First-principles data

Compound  Case  Theory  Remark  Shortest pseudocubic lattice constant [Å]  Middle pseudocubic lattice constant [Å]  Longest pseudocubic lattice constant [Å]  Volume per formula unit [Å^3]  Maximum atomic offset with respect to the ideal structure [Å]
rs-SrO  stress-free, space group Fm-3m  r²SCAN+rVV10  not checked against measurements  5.142  5.142  5.142  33.99  0.00